## bare NiAl (110) substrate, surface Ni atom (bonded to 6 Al and 4 Ni, and to C of the adsorbate; level with the adsorbate-free surface's top heavy atom) beside reacted CO2 (split into O (on Al and Ni) and CO (on Ni)), coverage 1.08 per nm²
RPBE ΔSCF on r²SCAN+rVV10 geometries results
remark: its lab check passed, but had no case like this; other products may be lower
core-level Ni 2p3/2 binding energy (from the Fermi level, calibrated to one measured line): 853.66 eV
core-level Ni 2p3/2 binding-energy shift (relative to the substrate's own line): 0.79 eV

## clean (010)-oriented NiSi surface (Pnma convention, b shorter than a and c), surface Ni atom (bonded to 4 Si, and to Ga of the adsorbate; 0.1 Å above the adsorbate-free surface's top heavy atom) beside reacted GaEt3 (split into C2H5Ga (on Ni) and 2 × C2H5 (on Si)), coverage 0.89 per nm²
PBEsol ΔSCF on r²SCAN+rVV10 geometries results
remark: its lab check passed, but had no case like this; the thin slab distorts; the surface is metastable, as it has a lower form; its calibration, in a metal, may not carry over; other products may be lower
core-level Ni 2p3/2 binding energy (from the Fermi level, calibrated to one measured line): 853.25 eV